Computed values

(1 0 1) Ca₃Ni₈O₁₆Sc surface (No. 6)
functional: r2SCAN meta-GGA
surface energy γ: 1.47 J/m2

AlF₄In (No. 9)
functional: r2SCAN meta-GGA
ΔEf: -3.20 eV/atom

AlAuDy (No. 62)
functional: phonons alone in r2SCAN, at 300 K
electronic mean free path ℓ at T = 300 K calculated with r²SCAN: 5.2 nm

Fe4B6O13 (Cc)
functional: r2SCAN+U, with HSE06's ε∞
highest optical phonon frequency for q → 0 including the nonanalytic term: 1430 cm⁻¹
width of the range with a negative dielectric constant within the 770–1250 cm⁻¹ window: 10 cm⁻¹

Cu₃O₆W (No. 205)
functional: r2SCAN+U
ΔEf: -1.35 eV/atom

GeO₆Si₂ (No. 96)
functional: HSE06 hybrid DFT
calculated min. direct gap: 6.71 eV

beta-trilithium nitride, temperature: 300, bands: hse06, doping: 19
functional: Boltzmann transport with scattering in proportion to the density of states (r2SCAN's bands fitted to HSE06's, with spin-orbit coupling)
S (ne = 10¹⁹ cm⁻³, T = 300 K, τ⁻¹ ∝ DOS): -184 μV K⁻¹
Seebeck coefficient α at nh = 10¹⁹ cm⁻³ and T = 300 K with relaxation time τ ∝ 1/DOS: 410 μV K⁻¹

orthorhombic zinc tin nitride (No. 33), temperature: 300
functional: r2SCAN meta-GGA
κL along c at 300 K (r2SCAN-BTE): 45.52 W m-1 K-1
r2SCAN gain in phonon thermal conductivity at 300 K with all elements monoisotopic: 16.8 %

B₅BeZr₃ (No. 155), spin-orbit: if heavy
functional: phonons alone in r2SCAN, at 300 K
resistivity due to phonon scattering at 300 K, calculated with the r2SCAN functional and any correction for spin-orbit interaction: 7.40 μΩ·cm
electronic mean free path ℓ at T = 300 K from r²SCAN, with any spin–orbit coupling correction included: 19.5 nm

HfTaSi2AsSe (P4mm)
functional: DFT (PBEsol)
D_calc: 9.44 g cm⁻³
energy above the convex hull of competing phases: 49 meV atom⁻¹
Fermi-level density of states: 0.26 per eV per atom

ZnIn22SnO32 (P-42m)
functional: r2SCAN+rVV10
lowest Drude plasma frequency in any crystal direction: 2.39 eV
highest Drude plasma frequency along any direction: 2.44 eV
plasma frequency along the a axis: 2.39 eV
plasma frequency along the b axis: 2.39 eV
c-axis plasma frequency: 2.44 eV
vF (rms): 5.27 10⁵ m/s

Cd₂HgMgS₄ (No. 121)
functional: HSE06 hybrid DFT
calculated band-gap energy: 2.21 eV